DFT results

When Au-for-Ta substitution in amorphous Ta4N5 (mean value over the sites sampled) is calculated with r2SCAN (remark: not checked against measurements; a learned potential made the glass; some hops differ from the host atom's; only 1 site gave a value; sites were chosen for an easy hop of the host's atom), the activation energy of the vacancy hop relative to Ta's own (barrier difference less binding) is 0.89 eV.

We ran PBEsol on HSE06 geometries on the model's 3 O atoms bonded to two In and one Zn in the amorphous InGaZnO4 in a stack of model 2 of an amorphous SiO2 film on amorphous InGaZnO4 (remark: atoms' shifts narrowly missed their lab check; one small model of the interface) and found that its mean initial-state O 1s binding-energy shift (relative to the mean line inside the amorphous InGaZnO4) is -0.46 eV, its lowest initial-state O 1s binding-energy shift (relative to the mean line inside the amorphous InGaZnO4) is -0.56 eV and its highest initial-state O 1s binding-energy shift (relative to the mean line inside the amorphous InGaZnO4) is -0.25 eV.

When the reaction CH3OH* → CH3* + OH* on Ru(10-11) is calculated with harmonic transition-state theory on optB88-vdW//rev-vdW-DF2 (remark: the same calculation in rev-vdW-DF2 missed its lab check on barriers), the log10 of the forward rate constant in s⁻¹ (200 °C) is -0.9, the log10 of the forward rate constant in s⁻¹ (300 °C) is 1.5, the log10 of the forward rate constant in s⁻¹ (400 °C) is 3.2, the log10 of the backward rate constant in s⁻¹ (300 °C, per site at unit coverages) is -9.3 and the log10 of the reaction probability per collision from the gas (300 °C) is -7.4.

When a F atom occupying an O lattice site in cuprite (red copper oxide) is calculated with HSE06 (remark: this method missed its lab check), the highest stable charge is 1 e and the lowest stable charge is -1 e.

When Al on Si's site next to N on Si's site in diamond cubic Si in Fd-3m (charge -1, spin 1/2, about Cs symmetry, nucleus: Si with 4 Si at 2.36 Å, 5.87 Å from the atom with the most spin) is calculated with HSE06 (remark: the isotropic part lacks core polarization), the principal ²⁹Si hyperfine value (smallest in size) is -15.8 MHz, the principal ²⁹Si hyperfine value (middle in size) is -16.3 MHz and the principal ²⁹Si hyperfine value (largest in size) is -21.6 MHz.

We ran r2SCAN on an O atom (neighbours Zn at 1.89 Å (which has 3 O), Zn at 1.97 Å (4 O), Zn at 2.04 Å (4 O), Zn at 2.12 Å (4 O); 3.14 Å from the defect) at an O vacancy (charge +2; the missing O was bonded to 1 In and 3 Zn; nearest metals Zn at 2.2 Å, Zn at 2.6 Å, In at 2.7 Å, Zn at 2.7 Å and Zn at 3.3 Å) in amorphous indium gallium zinc oxide with an atomic ratio of In:Ga:Zn = 3:1:1 (remark: such values missed their lab check; a learned potential made the glass) and found that its quadrupole coupling C_Q of ¹⁷O is -1.25 MHz and its field-gradient asymmetry η is 0.56.

When CaPtGa in Pnma (r2SCAN cell and atomic positions, with c > a > b) is calculated with r2SCAN + spin-orbit coupling, the product ρλ of resistivity and mean free path (constant mean free path, along a) is 17.6 ×10⁻¹⁶ Ω m², the product ρλ of resistivity and mean free path (constant mean free path, along b) is 12.0 ×10⁻¹⁶ Ω m², the product ρλ of resistivity and mean free path (constant mean free path, along c) is 33.0 ×10⁻¹⁶ Ω m² and the product ρλ of resistivity and mean free path (constant mean free path, from the conductivity's mean over directions) is 17.6 ×10⁻¹⁶ Ω m².

When Cl at an interstitial site in RuSi (ruthenium monosilicide) in Pm-3m (most stable position, Cl coordination: 2 Si + 4 Ru, Cl source: Cl2(g)) is calculated with RPBE on rescaled r2SCAN geometries (remark: not checked against measurements; the small cell strains the interstitial, raising its energy), the solution energy (without zero-point energy) is 8.58 eV and the solution energy (with zero-point energy from r2SCAN) is 8.62 eV.

We ran PBEsol on HSE06 geometries on a Tc atom occupying a Ga lattice site in InGaZnO4 (indium gallium zinc oxide) in P2/m (Ga and Zn ordered in rows, charge +3, spin 1/2, about Cs symmetry, nucleus: Ga with 5 O at 1.84 to 2.09 Å, 3.44 Å from the atom with the most spin, mean of 2 alike) and found that its quadrupole coupling eQVzz/h of ⁶⁹Ga is 42.2 MHz and its net spin on the atom (in its Voronoi cell) is 0.001 electrons.

We ran r2SCAN on r2SCAN+rVV10 geometries on a Cl atom (bonded to 3 Cu of the surface) of the adsorbed product of the step MoO2Cl2 → MoO2Cl* + Cl* on bare Cu(111) (coverage 1.14 per nm²) (remark: the product may have lower forms) and found that its Bader charge of Cl (ground state) is -0.53 e, its Bader charge of Cl (with the core hole, counting its charge) is -0.02 e and its adsorbate's gain of Bader electrons with the core hole (which overstates the charge transfer) is 0.58.

When the aqueous NbO(OH)2-ONbO(OH)2 + OH⁻ reaction (Nb–O cleavage, Nb2O5 cluster model) (1 M etchant, +3 explicit H2O, hydrolytic cleavage) is calculated with ωB97M-V/C-PCM//B3LYP-D4 (remark: this method missed its lab check; the metal has fewer neighbors than in many solids, so may react far more easily than its film; the metal may hold too few waters; ωB97M-V's barriers on metals are below measured ones; forms with a further bridge, which can be much lower, were left out), the Gibbs energy barrier at 25 °C (largest rise from the reactants or any minimum reached first) is 76.3 kJ/mol and the log10 of the Eyring rate per bond in s⁻¹ (25 °C, 1 mol/L of etchant) is -0.6.

We ran HSE06 on a germanium–silicon divacancy in zinc-blende SiGe (an ordered alloy, charge -2, spin 1, about Cs symmetry, nucleus: Si with 3 Ge at 2.41 to 2.51 Å, 4.33 Å from the atom with the most spin, mean of 2 alike) (remark: the isotropic part lacks core polarization) and found that its principal ²⁹Si hyperfine value (smallest in size) is -15.5 MHz, its principal ²⁹Si hyperfine value (middle in size) is -15.7 MHz and its principal ²⁹Si hyperfine value (largest in size) is -19.7 MHz.

We ran r2SCAN+rVV10 on an unsupported (100) nanosheet comprising 6 cationic layers of orthorhombic Pca21-HfO2 (bulk polarization along c, pristine surfaces) (remark: not checked against measurements) and found that its spacing between cation layers 1 and 2 (counted from the surface, mean of both faces) is 2.649 Å, its spacing between cation layers 2 and 3 (counted from the surface, mean of both faces) is 2.636 Å and its spacing between cation layers 3 and 4 (counted from the surface, mean of both faces) is 2.628 Å.

When an adlayer of atomic O on Co/Si-terminated CoSi2(110) (1.21 nm² cell) is calculated with r2SCAN+rVV10//rev-vdW-DF2 (remark: not checked against measurements; may be too high, as it was run without spin), the mean formation energy per adsorbate (0.8 per nm², against O2(g)) is -3.86 eV, the mean formation energy per adsorbate (2.5 per nm², against O2(g)) is -3.84 eV and the mean formation energy per adsorbate (4.9 per nm², against O2(g)) is -3.86 eV.

We ran transition-state theory on r2SCAN+rVV10 on the reaction Mo-[C5H13O2Si]* + MoO2Cl2 → Mo-MoOCl2(O[C5H13O2Si])* at a full inhibitor layer of trimethoxy(propyl)silane (bound by Si(nPr)(OMe)3 → SiC5H13O2* + CH2O* + ½ H2; 2.0 per nm²) on bare Mo(110) (1.54 nm² cell, gas at 10 Pa) (remark: not checked against measurements; from a constrained structure, not a true saddle; the adsorbed precursor is ionized, so this holds only at about one per cell; the top may be a constrained point on the way into the layer; with estimated vibrations) and found that its log10 of the prefactor of the reaction from the adsorbed state in s⁻¹ (400 °C) is 12.2 and its log10 of the rate constant of the reaction from the adsorbed state in s⁻¹ (400 °C) is 9.3.

We ran r2SCAN on r2SCAN+rVV10 geometries on reacted NH3 (turned into NH4 (with H from the slab, with no bond to the surface)) on hydroxylated anatase TiO2(001) at a terminal OH coverage of 4.7 nm⁻² (surface coverage 0.78 nm⁻²) (remark: the real surface's full reconstruction is left out; other products may be lower) and found that its shift of the vacuum level by the adsorbate (relative to the adsorbate-free surface) is -0.91 eV.

When the reaction Si-H + H2S → Si-SH + H2 of one molecule with one Si-H bond in amorphous SiN:H containing 20 at.% hydrogen (modeled as Si44N62H26) (at one 1.47 Å bond picked for a low transition state, with the attacked Si bonded to 1 H and 3 N, and the leaving H to 1 Si, before the molecule comes) is calculated with r2SCAN+rVV10 (remark: the glass is a bond-switching model), the Bader charge of the attacked Si is 2.96 e and the Bader charge of the leaving H is -0.66 e.

We ran scalar-relativistic r2SCAN on a neutral Mg atom interacting with a neutral Re atom in vacuum (b = 0 trajectory on the lowest electronic state found, as a function of relative translational energy) (remark: not checked against measurements) and found that its distance of closest approach (at 300 eV) is 0.769 Å, its distance of closest approach (at 1000 eV) is 0.543 Å and its distance of closest approach (at 3000 eV) is 0.3754 Å.

When the reaction IrCl(NH2)(g) + e⁻ → IrCl(g) + NH2⁻(g) is calculated with PBE0-D3(BJ)//ωB97X-D3(BJ) (remark: not checked against measurements; a ground state's spin is unsure), the thermochemical threshold energy at 0 K is 2.92 eV.

We ran r2SCAN+rVV10 on AlN (wurtzite), Zn content 16.7% and Zr content 16.7% of cation sites ((0001) film, -2% epitaxial strain, one Al32Zn8Zr8N48 SQS supercell) and found that its volume per cation site is 22.21 Å³, its c/a ratio is 1.632, its mean internal parameter u is 0.3794 and its mean in-plane stress (positive if tensile) is -7.3 GPa.

When an isolated pair of neutral Rh and Pd atoms (lowest electronic state found, spin-unrestricted) is calculated with scalar-relativistic Hartree-Fock (remark: unlike r2SCAN's), the net number of unpaired spins (0.45 Å apart) is 7, the net number of unpaired spins (0.5 Å apart) is 7, the net number of unpaired spins (0.6 Å apart) is 3 and the net number of unpaired spins (0.7 Å apart) is 3.

When electron-induced heterolysis of gas-phase Se(SiH3) into the Se anion and the SiH3 cation is calculated with CCSD(T)//ωB97X-D3(BJ) (remark: not checked against measurements), the thermochemical threshold energy at 0 K is 9.22 eV.

We ran RPBE//rev-vdW-DF2 on CH3CH(CH)NC(CH3)NCH(CH3)CH3 on Al/Co-terminated CoAl(110) (remark: the same calculation in rev-vdW-DF2 missed its lab check; the program warned about an electronic state) and found that its formation energy (against CH4(g), NH3(g) and H2(g)) is 9.49 eV.

We ran r2SCAN on interstitial Be in amorphous Al2O3 (energetically preferred site of each cell, arithmetic mean over cells) (remark: not checked against measurements; a learned potential made the glass; a charge between them is left out, as it didn't stay on the guest) and found that its transition level above valence band (+2/0) is 3.57 eV.